r2SCAN+rVV10//rev-vdW-DF2 gives C2H2* on Ir(100) (remark: the same calculation in rev-vdW-DF2 missed its lab check on binding energies) a harmonic free energy of adsorption at 10 Pa and 200 °C of -2.76 eV, a harmonic free energy of adsorption at 10 Pa and 300 °C of -2.50 eV and a harmonic free energy of adsorption at 10 Pa and 400 °C of -2.24 eV.
DD-r2SCAN gives a Mo atom occupying an In lattice site paired with a Ga atom occupying an In lattice site in bixbyite In2O3 (ground-state configuration in each charge state) (remark: the supercell may bias an open shell's anisotropy; not checked against measurements) a lowest of the three principal elastic dipole components, charge +1, Fermi level pinned to the VBM (positive = lattice dilation) of -15.3 eV, an intermediate principal value of the elastic dipole tensor (positive = expansive) for charge state +1, Fermi level at the VBM of -13.2 eV and a most positive principal value of the elastic dipole tensor for charge state +1, Fermi level pinned at the VBM (positive for an expansive defect) of -12.4 eV.
DFT (PBEsol) gives the band of the symmetric Hf-C stretch of CH bonded to two C and Hf (one mode per cell) at the reacting site after the step HfCp(NMe2)3 → Hf(C5H5)(NMe2)2* + NMe2* on clean silicon (100) surface with p(2×2) dimer buckling (computational cell 1.2 nm² in area) (remark: the product may have lower forms) a mean bond distance of the stretching bonds of 2.438 Å.
r2SCAN with HSE06 band edges predicts that a Sc atom occupying an In lattice site in InAlP2 (indium aluminum phosphide) (P-4m2, no. 115) (chemical potentials referenced to the elemental phases) (remark: not checked against measurements) has a formation energy with the Fermi level at midgap of -1.26 eV and a lowest-formation-energy charge state at midgap of 0.00 e.
PBEsol on r2SCAN geometries predicts that Hf dissolved in Os-Al compound OsAl (Pm-3m, no. 221) (chemical-potential range limited by precipitation of the pure elements or by vacancies forming spontaneously, without other compounds as competing phases) (remark: the same calculation in r2SCAN missed its lab check; this route is in doubt) has an activation energy for Os-vacancy-mediated diffusion at equilibrium under Os-rich conditions, referenced to the most stable site of 5.53 eV and an activation energy for Os-vacancy-mediated diffusion at equilibrium under Al-rich conditions, referenced to the most stable site of 3.64 eV.
r2SCAN ΔSCF on r2SCAN+rVV10 geometries predicts that a Mo atom (bonded to 6 F) of intact adsorbed MoF6 on surface-fluorinated (-111)-oriented monoclinic HfO2 (fluorine areal density 18.3 nm⁻²) (surface coverage 0.76 nm⁻²) (remark: not checked against measurements; the surface is metastable, as it has a lower form; a bond of the surface opens; less sure, as electrons probably drifted into a level that the hole pulls down; less sure for a transition metal in a compound) has a ΔEB(Mo 3d5/2) relative to Mo bound to 6 F in MoF6(g) of -1.16 eV and a Mo 3d5/2 core-level shift minus its initial-state part, relative to Mo bonded to 6 F in gas-phase MoF6 of -2.28 eV.
HSE06-D3(BJ)//r2SCAN+rVV10 predicts that the reaction Mg(C5H5)2(g) → MgC5H5* + C5H5* (dissociative adsorption; MgC5H5 goes to the N atom and C5H5 to the Ga atom) at two top atoms that face each other across a trough (bare Ga and bare N) on GaN(10-10) surface without adsorbates (slab model with a 1.32 nm² lateral cell) (remark: not checked against measurements) has an energy of reaction, from isolated reactants to product of -2.77 eV.
r2SCAN meta-GGA predicts that an O atom (bonded to 2 Ga and 1 Zn; 3.51 Å from the defect) at interstitial H (charge -1; as a hydroxyl; nearest metals Zn at 2.3 Å, Zn at 2.4 Å, Ga at 2.6 Å, Zn at 2.9 Å and Ga at 2.9 Å) in amorphous Ga-Zn oxide (Ga:Zn = 1:1) (remark: not checked against measurements; a learned potential made the glass; metals trap two of the electrons; includes a lasting rearrangement of the glass; without the cell's charged background, about 0.2 eV higher per unit of positive charge; with the core hole its sign may differ) has an initial-state O 1s core-level shift (CLS) from the mean O binding energy in the defect-free film of -0.46 eV and an O 1s binding energy shift without final-state effects, relative to the same atom in the absence of the defect of 0.00 eV.
r2SCAN meta-GGA predicts that a Ga atom (bonded to 4 O; 3.23 Å from the defect) at interstitial H (charge -1; as H on metal; nearest metals In at 1.8 Å, In at 3.0 Å, Ga at 3.1 Å, Ga at 3.2 Å and Ga at 3.2 Å) in amorphous In-Ga-Zn-O (In:Ga:Zn = 1:4:1) (remark: not checked against measurements; a learned potential made the glass; usually not the lowest form at this charge; includes a lasting rearrangement of the glass; without the cell's charged background, about 0.2 eV higher per unit of positive charge; with the core hole its sign may differ) has an initial-state Ga 1s core-level shift (CLS) from the mean Ga binding energy in the defect-free film of 0.30 eV and a Ga 1s binding energy shift without final-state effects, relative to the same atom in the absence of the defect of 0.39 eV.
rev-vdW-DF2 on r2SCAN+rVV10 geometries predicts that the reaction Ge-Ge + H2 → Ge-H + H-Ge of one molecule with one Ge-Ge bond in GeSe glass (for cleavage of one 2.65 Å bond chosen for its low TS energy, with attack on Ge bound to 2 Se and 2 Ge, the leaving-group Ge joined to 2 Se and 2 Ge at 92°, 114° and 116° to the cleaved bond) (remark: barely checked against measurements; a learned potential made the glass; probably about 0.2 eV too low, to judge by coupled cluster on molecules) has a TS energy (relative to the isolated molecule and bare glass) of 1.15 eV and a ΔE‡ relative to the molecule's lowest minimum beside the bond of 0.90 eV.
HSE06-D3(BJ)//r2SCAN+rVV10 gives the etch step *Al + *NH + HCl(g) + H2O(g) → *Al-Cl + *NH-H + H2O(g) (HCl splitting its H-Cl bond over Al and NH, with H2O as the proton's relay) on (10-10) face of AlN with one F adsorbed on each topmost Al site and one H on each topmost N site (simulation box with 0.93 nm² in-plane area) (remark: the product has a lower form) a calculated electronic gap of the thin product slab (surface states included, no gas-phase products present) of 6.03 eV and an E_HOMO of the reacted slab (E_vac = 0, any gas product removed) of -9.38 eV.
r2SCAN meta-GGA predicts that a Zn atom (bonded to 4 O; to 5 O without the defect; 2.79 Å from the defect) at an O vacancy (charge +2; the missing O was bonded to 1 In and 2 Zn; nearest metals In at 2.2 Å, Zn at 2.7 Å, Zn at 2.8 Å, Zn at 2.8 Å and Zn at 3.0 Å) in amorphous In-Ga-Zn-O (In:Ga:Zn = 5:1:6) (remark: not checked against measurements; a learned potential made the glass; includes a lasting rearrangement of the glass; without the cell's charged background, about 0.2 eV higher per unit of positive charge; with the core hole its sign may differ) has an initial-state Zn 1s core-level shift (CLS) from the mean Zn binding energy in the defect-free film of 0.09 eV and a Zn 1s binding energy shift without final-state effects, relative to the same atom in the absence of the defect of 0.00 eV.
harmonic transition-state theory on rev-vdW-DF2 predicts that splitting of Mo(C6H6)2* into Mo(C6H6)* and C6H6* on the (321) face of molybdenum with preadsorbed hydrogen at 10.8 × 10¹⁴ cm⁻² (slab area 1.67 × 10⁻¹⁴ cm² per cell) (remark: this method missed its lab check on clean surfaces' barriers; no saddle, and the path may rise further; may be too fast, as any rise to the separated fragments isn't counted) has a log10 of the reactive sticking probability at 300 °C, assuming no blocking by the layer of 0.0.
RPBE on r2SCAN+rVV10 geometries gives a shorted capacitor of polar (Pca21) Hf0.5Zr0.5O2 (001) between W(110) electrodes (8 cation planes thick, ordered alloy, bcc W strained to fit the film, abrupt single-domain model, polarization counted from cubic fluorite, with 1/2 N added for each outermost cation at its top interface, at the top electrode) (remark: the same calculation in r2SCAN+rVV10 missed its lab check; includes any change in the interface's bonding) an electron barrier with polarization pointing away from the electrode minus that with it pointing toward the electrode of -0.23 eV.
r2SCAN meta-GGA predicts that a Zn atom (bonded to 5 O; 3.50 Å from the defect) at an O vacancy holding one H (charge -1; as H on metal; the missing O was bonded to 3 In; nearest metals In at 1.4 Å, In at 2.2 Å, In at 2.6 Å, In at 3.6 Å and Ga at 3.8 Å) in amorphous In-Ga-Zn-O (In:Ga:Zn = 4:1:1) (remark: such values missed their lab check; a learned potential made the glass; metals trap two of the electrons, and in HSE06 such forms are almost never as stable as charge +1; includes a lasting rearrangement of the glass) has a C_Q (e²qQ/h) of ⁶⁷Zn of 14.6 MHz and a quadrupolar asymmetry parameter ηQ of 0.38.
PBEsol on HSE06 geometries gives a Ti atom occupying a Zr lattice site paired with a N atom occupying an O lattice site in monoclinic ZrO2 (charge +2, spin 1/2, on the O site with 3 Zr at a mean 2.09 Å, about C1 symmetry, nucleus: Zr with 7 O at 2.02 to 2.29 Å, 3.07 Å from the atom with the most spin) (remark: hardly checked against measurements for such a metal; the isotropic part is numerically unsure by about 3 MHz; the isotropic part lacks core polarization) a ⁹¹Zr isotropic hyperfine coupling constant of -22.6 MHz.
optB86b-vdW on r2SCAN geometries gives a Ta atom occupying a Ti lattice site in Ti2CN (I41/amd, no. 141) (ordered phase of the alloy) (remark: not checked against measurements) a dissolution energy of Ta with elemental bulk Ta and Ti as reference states of 0.85 eV.
r2SCAN on r2SCAN+rVV10 geometries gives an S atom (in a molecule with no bond to the surface; bonded to H and C) of intact adsorbed HexSH on 1 ML H(fcc)/Ru(0001) (surface coverage 0.99 nm⁻²) a ground-state Bader charge of S of 0.03 e, a Bader charge on S in the core-hole state, including the charge of the hole of -0.01 e and a change in adsorbate Bader electron population from the ground state to the core-hole state (overestimates electron transfer) of 0.37.
PBE0-D3(BJ)/SMD//B3LYP-D4 with no outer waters gives the stepwise complex formation reaction [Fe(H2O)6]²⁺ + Br⁻ ⇌ [FeBr(H2O)5]⁺ + H2O in aqueous medium (remark: the same calculation in ωB97M-V/SMD missed its lab check; the method's mean absolute error on like measurements is 10.0 log units) a decadic logarithm of the complexation constant at 25 °C of 6.7.
PBEsol on r2SCAN geometries gives interstitial Ni diffusion in W (Pm-3n, no. 223) (remark: not checked against measurements) a solution energy at the highest saddle point, relative to bulk Ni of 5.28 eV.
transition-state theory on r2SCAN+rVV10 gives one H2 molecule in amorphous HfAl2O5 (at one cell's bottleneck, in a ring of 4 Al, 2 Hf and 6 O atoms, centred 1.5 Å from the nearest atom of the undisturbed glass, closest contact H to O 2.08 Å) (remark: not checked against measurements; a learned potential made the glass; for the intact gas, which may also react with the glass; uncertain by an order of magnitude or more; a real film may be far more permeable) a log₁₀[P/(mol m⁻¹ s⁻¹ Pa⁻¹)] (that cell, dilute gas, 25 °C) of -39.0, a log₁₀[P/(mol m⁻¹ s⁻¹ Pa⁻¹)] (that cell, dilute gas, 200 °C) of -29.5 and a log₁₀[P/(mol m⁻¹ s⁻¹ Pa⁻¹)] (that cell, dilute gas, 400 °C) of -24.7.
r2SCAN meta-GGA gives the Ar–vacancy complex in Pd (Fm-3m, no. 225) (nearest neighbors of Ar: 12 Pd) (remark: run without spin, though r2SCAN would give the crystal moments; rough, from a coarse k-mesh) a defect relaxation volume of 8.7 Å³.
LAK on r2SCAN geometries gives a Ga atom (bonded to 5 O; to 4 O without the defect; 3.71 Å from the defect) at an O vacancy (charge +2; the missing O was bonded to 2 In, 1 Ga and 1 Zn; nearest metals In at 2.3 Å, Zn at 2.3 Å, In at 2.9 Å, Ga at 2.9 Å and Ga at 3.4 Å) in amorphous In-Ga-Zn oxide (In:Ga:Zn = 2:3:1) (remark: such values missed their lab check; a learned potential made the glass) a gallium-71 quadrupolar coupling C_Q of 8.5 MHz.
LC-ωPBE-D3(BJ)/SMD//B3LYP-D4 predicts that the aqueous reaction H2O2 + ZrF3(NH2) → NH3 + ZrF3(OOH) (undissociated molecules at 1 mol/L in pure water, no explicit solvent) (remark: checked against only a few measurements) has a free energy of reaction ΔGr (T = 25 °C) of -71.6 kJ/mol.
optB88-vdW//rev-vdW-DF2 predicts that the reaction Al(CH3CH(CH2)CH3)3Cl* + NiCl* → Al(CH3CH(CH2)CH3)2Cl* + Ni(CH3CH(CH2)CH3)Cl* on Al-terminated NiAl(100) (remark: the same calculation in rev-vdW-DF2 missed its lab check) has an activation barrier from reactants adsorbed at infinite separation of 0.79 eV.
LAK on r2SCAN geometries predicts that an O atom (bonded to 3 Ga; 3.38 Å from the defect) at interstitial H (charge -1; as H on metal; nearest metals Ga at 1.6 Å, Ga at 1.9 Å, Ga at 2.9 Å, Ga at 3.0 Å and Ga at 3.4 Å) in amorphous Ga2O3 (remark: such values missed their lab check; a learned potential made the glass; usually not the lowest form at this charge; includes a lasting rearrangement of the glass) has a ¹⁷O QCC (C_Q) of 5.87 MHz.
r2SCAN+rVV10 predicts that the etch step (*O)SiF3 + HBr(g) → *OH + SiBrF3(g) (HBr breaking the last Si-O back bond; once the site has reacted with 2 HF) on α-cristobalite SiO2 cut along the (101) plane and hydroxylated to 4.9 Q³ Si–OH groups per nm² (simulation box with 1.63 nm² in-plane area) (remark: this method missed its lab check on barriers; a higher saddle may lie on the way; the saddle covers only a later part of the step) has an intrinsic activation barrier (referenced to the adsorbed reactants) of 1.33 eV.
DD-r2SCAN gives Al on Zn's site next to interstitial O in InGaZnO4 (P2/m) (with its cations ordered, net spin 0 μB at charge +1 and 1 μB at charge 0, in a metastable form at charge +1) (remark: a lower electronic state was found; one charge is never the lowest (negative U); such values missed their lab check) an E_rel (q = +1, from the q = 0 geometry) of 2.82 eV, a dimensionless Huang–Rhys coupling constant S for the defect relaxing in charge state +1 from its charge 0 geometry of 50, a 1D effective phonon energy ħΩ, charge +1, +1/0 CCD of 56 meV and a 1D effective phonon energy ħΩ, charge 0, +1/0 CCD of 38 meV.
ωB97M-V//ωB97X-D3(BJ) predicts that the gas-phase dissociation Cr(CO)4(PH3)⁻ → Cr(CO)3(PH3)⁻ + CO (remark: not checked against measurements; the double hybrid and the other functionals disagree) has an energy change on dissociation at 0 K of 2.00 eV.
r2SCAN+rVV10 gives a 5-atom Zn nanocluster on a single-layer 1T-PtSe2 nanosheet (lowest in energy among the heaped or upright isomers) a r_min(Zn-Zn) within the cluster of 2.50 Å, a shortest bond length to surface Se of 2.65 Å, a net Bader charge of the cluster of 1.22 e, a cluster-projected net spin moment, Hirshfeld scheme of 0.0 μB and an adhesion energy relative to the free cluster frozen in its supported geometry (positive = bound) of 2.28 eV.
transition-state theory with Eckart tunneling on PW6B95-D3(BJ)//ωB97X-D3(BJ) predicts that the gas-phase oxygen transfer NiCl2 + N2O → NiOCl2 + N2 (remark: the same calculation in ωB97M-V missed its lab check on rates; needs a change of spin, so may be far slower; a path in another spin may be far faster; a far lower saddle may exist) has a log10 of the rate constant in cm³ molecule⁻¹ s⁻¹ (100 °C, quintet path, high-pressure limit) of -48.9, a log10 of the rate constant in cm³ molecule⁻¹ s⁻¹ (200 °C, quintet path, high-pressure limit) of -40.8, a log10 of the rate constant in cm³ molecule⁻¹ s⁻¹ (300 °C, quintet path, high-pressure limit) of -35.5 and a log10 of the rate constant in cm³ molecule⁻¹ s⁻¹ (400 °C, quintet path, high-pressure limit) of -31.8.
optB88-vdW//rev-vdW-DF2 predicts that Ru(tmm)(CO)3 adsorbed on Al-terminated RuAl(100) precovered with 5.0 C2H5 per nm² (1.61 nm² cell, tmm: trimethylenemethane) (remark: the same calculation in rev-vdW-DF2 missed its lab check on clean surfaces; it binds differently on the clean surface) has an E_ads − E_ads(clean surface), positive if weaker of 1.18 eV.